Simulation summary

BaNiSe3 (P63/mmc)
functional: PET-OMAD-S (machine-learned potential)
remark: without LO-TO splitting
ω_max(Γ): 253 cm⁻¹